Q: What does r²SCAN give for monoclinic ZrTe2Se (P21/m, No. 11)?
A: The transport spin polarization (negative if minority spins dominate) is 0.0 %, the ħω_p (minimum over directions) is 0.76 eV, the largest plasma energy ħω_p along any direction is 3.13 eV, the resistivity–mean free path product is 59.0 10⁻¹⁶ Ω m², the best-axis ρλ product is 36.1 10⁻¹⁶ Ω m² and the ρλ along the worst axis is 294.5 10⁻¹⁶ Ω m².

Q: What does r²SCAN give for hexagonal AgAu (P-6m2, No. 187)?
A: The net spin moment is 0.00 μB/atom.

Task: estimate the r²SCAN result for tetragonal Si2O(PO4)2 (I4/m, No. 87).
Answer: mean atomic volume 14.2 Å³/atom

Task: estimate the r²SCAN result for trigonal Na2PtF6 (sodium hexafluoroplatinate) (P321, No. 150).
Answer: calculated direct gap E_g^dir 3.35 eV